When a suspended (0001)-oriented film, 1.09 nm in thickness, of tantalum disilicide (TaSi2) in P6222 (5-monolayer film, J ∥ [11-20], 300 K) is calculated with PBEsol + non-self-consistent spin-orbit coupling on rescaled r2SCAN geometries (remark: not checked against measurements), the ballistic conductance per width is 8.60 G₀/nm, the ballistic conductance per cross-sectional area is 0.611 ×10¹⁵ S/m², the ratio to the bulk's ballistic conductance per area is 1.64 and the ratio to the bulk's conductivity (at the same constant relaxation time) is 1.28.